Calculations on Al at the Si position in zircon (ZrSiO4) (charge 0, spin 1/2, about Cs symmetry) with HSE06 hybrid DFT (remark: a lower, rearranged state exists) yield a total spin population on the Al atoms of -0.01 electrons, a total spin population on the O atoms of 1.03 electrons, a total spin population on the Si atoms of 0.00 electrons and a total spin population on the Zr atoms of -0.02 electrons.
Calculations on the reaction Al(C2H5)3I* → Al(C2H5)2I* + C2H5* on Al/Cu-terminated η2-CuAl(001) (axes b < c < a) with harmonic transition-state theory on RPBE//rev-vdW-DF2 yield a decadic logarithm of the forward rate coefficient in s⁻¹ at 200 °C of 10.3, a decadic logarithm of the forward rate coefficient in s⁻¹ at 300 °C of 10.9, a decadic logarithm of the forward rate coefficient in s⁻¹ at 400 °C of 11.3 and a log10 k_b (s⁻¹ per site, unit coverages) at 300 °C of 5.2.
Calculations on Al on Y's site next to a vacancy of O in cubic Y2O3 (Ia-3) (charge +1, spin 1/2, on the Y site with 6 O at a mean 2.28 Å, about C1 symmetry, nucleus: O with 4 Y at 2.21 to 2.35 Å, 2.21 Å from the atom with the most spin) with HSE06 hybrid DFT yield a ¹⁷O HFC principal value A_ii (lowest in magnitude) of -13.9 MHz, a ¹⁷O principal hyperfine coupling constant (middle by magnitude) of -14.7 MHz, a ¹⁷O principal hyperfine coupling constant (largest in magnitude) of -27.2 MHz and a core-polarization contribution to the ¹⁷O isotropic hyperfine coupling constant of 2.98 MHz.
Calculations on Si dangling bond with mixed Ge/O/Si backbonding near the interface of a HfO2/SiO2 stack on Si0.5Ge0.5(001) pseudomorphic to Si (0.4 Å into the Si0.5Ge0.5 from interface 4, the lower (001) face of Si0.5Ge0.5 against SiO2, total charge 0, reaction: Si• + H2O → Si-OH + H) with HISS (remark: one path at one site in one model; the released atom ends up bonded, not free; not checked against measurements) yield a reverse energy barrier of 1.79 eV.
With RPBE//r2SCAN+rVV10, we obtain for the etch step (*Si)(*SiH)SiI2 → the surface without it + SiI2(g) (SiI2 leaving; once the site has reacted with 1 HI) on Si(110), with one H on each top Si atom (1.25 nm² cell) (remark: r2SCAN+rVV10 missed its lab check on desorption) a rxn energy (to sep. products) of -0.49 eV and a desorption energy of the gas-phase product of -0.20 eV.
With r2SCAN meta-GGA, we obtain for a Zn atom (bonded to 4 O; 3.00 Å from the defect) at interstitial H (charge -1; as H on metal; nearest metals Zn at 1.6 Å, Zn at 2.0 Å, Zn at 2.7 Å, Zn at 2.9 Å and Zn at 3.0 Å) in a-Ga-Zn-O (cation ratio Ga:Zn = 1:2) (remark: such values missed their lab check; a learned potential made the glass; usually not the lowest form at this charge; includes a lasting rearrangement of the glass) a C_Q (e²qQ/h) of ⁶⁷Zn of 38.7 MHz and a quadrupolar asymmetry of 0.21.
Calculations on the reaction in which the F⁻ anion splits the Si–O bond of SiF3–OAl(OH)2(H2O) (a cluster model of aluminum silicate) in water (3 further explicit waters, etchant at 1 mol/L, associative path) with ωB97M-V/C-PCM//B3LYP-D4 (remark: this method missed its lab check; includes the metal's uptake of water; the metal may hold too few waters; forms with a further bridge, which can be much lower, were left out) yield a relative Gibbs energy of the pre-reactive complex (25 °C, separated reactants as zero) of -31.7 kJ mol⁻¹, a Gibbs free energy of the first transition state (Si-F bond formation) relative to the separated reactants at 25 °C of -20.1 kJ mol⁻¹, a free energy of intermediate 1 (adduct) at 25 °C with respect to the separated reactants of -42.0 kJ mol⁻¹, a ΔG‡(TS2, H transfer) measured from the separated reactants at 25 °C of -30.7 kJ mol⁻¹, a second-intermediate free energy referenced to the free reactants (adduct, 25 °C) of -36.6 kJ mol⁻¹ and a TS3 free energy referenced to the free reactants (Si-O bond making, 25 °C) of -26.4 kJ mol⁻¹.
With rev-vdW-DF2, we obtain for the band of the symmetric C-H stretch of CH3 bonded to Si (3 modes per cell) at the reacting site before the step O-SiMe3* + SiH(NMe2)3 → O-SiH(NMe2)2* + SiMe3(NMe2) (earlier: SiMe3(NMe2) binds at O-H and loses NMe2 as HNMe2) on α-cristobalite SiO2(101) with 4.9 single silanols per nm² (1.6 nm² cell) a bond length averaged over the stretching bonds of 1.103 Å.
With transition-state theory on rev-vdW-DF2//r2SCAN+rVV10, we obtain for the etch step *TiF2 + *F → TiF3(g) (the Ti is an adatom, and takes F from the terrace) on Ti(0001) with a terrace F coverage of 7.6 nm⁻² (1.19 nm² cell) (remark: not checked against measurements; a higher saddle may lie on the way; its electronic state is in doubt; r2SCAN+rVV10's magnetism here may be an artefact; the products lie above the transition state) a log10 of the rate constant of the barrier-crossing step at 25 °C, with k in s⁻¹ of -0.7, a log10 of the rate constant of the barrier-crossing step at 250 °C, with k in s⁻¹ of 5.4 and a log10 of the rate constant of the barrier-crossing step at 600 °C, with k in s⁻¹ of 8.6.
With optB88-vdW//rev-vdW-DF2, we obtain for CH3CCH3 surface species on a NiAl(100) slab with aluminum termination (remark: the same calculation in rev-vdW-DF2 missed its lab check) a formation energy relative to CH4(g) and H2(g) of 1.47 eV.
Calculations on the product complex of the gas-phase ligand exchange Sc(Me-amd)Cp2 + SiH2Cl2 → ScCp2Cl + SiH2ClN(C(CH3)(NCH3))(CH3) (singlet; Me-amd: N,N'-dimethylacetamidinate) with ωB97X-D3(BJ) yield a scandium–nitrogen distance for the bond that the reaction cleaves of 2.35 Å, a Mayer bond index of the Sc-N bond that the reaction cleaves of 0.36, a silicon–chlorine distance for the bond that the reaction cleaves of 2.81 Å, a Mayer bond index of the Si-Cl bond that the reaction cleaves of 0.23, a r(Sc–Cl) for the bond made in the reaction of 2.46 Å and a Mayer bond order of the new Sc–Cl bond made by the reaction of 0.78.
Calculations on K at an interstitial site in luzonite Ga3AlAs4 (an ordered alloy) with HSE06 hybrid DFT (remark: this charge state isn't settled) yield a r_min(K–As), charge state q = -1 of 2.85 Å.
Calculations on N on O's site next to Zr on Hf's site in monoclinic HfO2 (P21/c) (charge 0, spin 1/2, on the O site with 3 Hf at a mean 2.08 Å, about C1 symmetry, nucleus: Hf with 6 O at 2.06 to 2.26 Å and 1 N at 2.11 Å, 2.11 Å from the atom with the most spin) with r2SCAN on HSE06 geometries (remark: this charge is never the stable one) yield a N↑ − N↓ in the atom's Voronoi cell of 0.003 electrons.
Calculations on an N vacancy plus Cl close to the interface between Si3N4 and a polar face of Al0.25Ga0.75N (1.2 Å into the amorphous Si3N4 from interface 1, the metal face, (0001), of Al0.25Ga0.75N against Si3N4) with HSE06 hybrid DFT (remark: one site in one model) yield a total spin magnetisation in charge state 0 of 0.00 μ_B, a nearest-neighbour distance of the Cl atom (Cl–Si), q = 0 of 2.128 Å and a partial charge of the chlorine atom from intrinsic atomic orbitals, charge state 0 of -0.16 e.
Calculations on silicon on the carbon sublattice at a threading edge dislocation with b = 1/3⟨11-20⟩ in SiC (P63mc) (4H polytype, Burgers vector 1/3⟨11-20⟩, line along [0001], glide plane (1-100), lowest core structure found, one defect per 10.1 Å of line) with r2SCAN meta-GGA (remark: this method missed its lab check in Si; the clean core has a lower form, which was corrected for; may not be converged with the cell's size; a better reconstructed core would probably bind less) yield a defect–dislocation binding energy at E_F = E_V + 0.69 eV, positive for attraction of 5.84 eV and a defect–dislocation binding energy at E_F = E_V + 1.38 eV, positive for attraction of 5.67 eV.
Calculations on an In atom (bonded to 6 O; to 5 O without the defect; 3.89 Å from the defect) at interstitial H (charge +1; as a hydroxyl; nearest metals Zn at 2.5 Å, Zn at 2.5 Å, Zn at 2.6 Å, In at 2.7 Å and In at 3.2 Å) in amorphous In-Ga-Zn oxide (In:Ga:Zn = 2:1:3) with r2SCAN meta-GGA (remark: not checked against measurements; a learned potential made the glass; includes a lasting rearrangement of the glass; without the cell's charged background, about 0.2 eV higher per unit of positive charge; with the core hole its sign may differ) yield an initial-state In 1s binding energy relative to the average for indium in the defect-free film of 0.33 eV and an initial-state chemical shift of the In 1s XPS binding energy from the same atom's defect-free value of 0.39 eV.
Calculations on heavily Cd-doped γ-InSe (R3m), [Cd] = 1.1×10²¹ cm⁻³ (6.25% of In sites) (bulk layered crystal, periodic array of neutral dopants, site beside 3 Se and 1 In (in its layer's lower half, along z), at the undoped r2SCAN+rVV10 lattice, site symmetry 3m) with r2SCAN on r2SCAN+rVV10 geometries (remark: the same calculation in HSE06 missed its lab check; another form is close in energy, and other methods may prefer it) yield a spin-orbit correction to the optical mass of the rigid-band host at equal hole concentration of 1 %.
Calculations on B2H6 adsorbed on bare β-Si3N4(0001) (coverage 0.67 per nm², intact) with r2SCAN+rVV10 (remark: not checked against measurements; the surface is metastable, as it has a lower form; at best metastable, as a reacted form is lower in r2SCAN+rVV10) yield an E_ads (negative for stable adsorption) of -0.83 eV.
With PBEsol on HSE06 geometries, we obtain for Li on Ga's site next to Si on Ga's site in wurtzite GaN (P63mc) (charge +1, spin 1, about C1 symmetry, nucleus: Ga with 4 N at 1.92 to 1.95 Å, 1.95 Å from the atom with the most spin) a ⁶⁹Ga quadrupolar coupling constant C_Q of 9.06 MHz and a N↑ − N↓ in the atom's Voronoi cell of -0.002 electrons.
Calculations on [Ca(C2H5O7P2)(H2O)6]− in water (capped trigonal prismatic, singlet, ligand bound by 1 phosphoryl O, protonated at alcohol O and phosphoryl O; ligand, in any protonation state: 1-hydroxyethane-1,1-diphosphonate) with ωB97M-V/SMD//B3LYP-D4 with 12 explicit outer waters yield a sum of IAO charges on the outer-shell water molecules of -0.08 e.
With r2SCAN + T-matrix and Boltzmann transport, we obtain for Mo at the B position in c-BAs (neutral, 1 unpaired electron, 1e20 defects/cm³) (remark: this method missed its lab check; leaves out scattering by the defect's spin or reorientation; rough, as its electronic state depends on the k-points) a reduction in lattice thermal conductivity at 300 K of 92 % and a Δ(1/κ) at 300 K of 7.5 m K/kW.
With TASK on r2SCAN geometries, we obtain for AlP (F-43m) with C replacing 1.56% of the P atoms (3.8×10²⁰ cm⁻³) (periodic array of neutral dopants, at the undoped r2SCAN lattice, no spin-orbit coupling) (remark: not checked against measurements) a number of delocalised holes introduced per dopant of 1.
Calculations on an F atom (bonded to C, and to Zr of the surface) of intact adsorbed hexafluorobutadiene on hydroxylated m-ZrO2(-111) at a bridging OH coverage of 4.5 nm⁻² (coverage 0.75 per nm²) with r2SCAN on r2SCAN+rVV10 geometries yield an atoms-in-molecules (AIM) charge on F in the ground state of -0.66 e, a Bader atomic charge q(F) in the core-hole final state, hole charge counted of 0.02 e and a Bader electrons gained by the adsorbate upon core-hole creation (overestimates the charge transfer) of 0.25.
Calculations on 2H-MoS2 (P63/mmc) with Re on 2% of the Mo sites (3.7×10²⁰ cm⁻³) (bulk layered crystal, periodic array of neutral dopants, at the undoped r2SCAN+rVV10 lattice, no spin-orbit coupling) with r2SCAN on r2SCAN+rVV10 geometries (remark: not checked against measurements; the sampled k-points may miss some valleys) yield a Fermi level position above the CBM (pristine host, same electron density, compensating jellium) of 0.075 eV.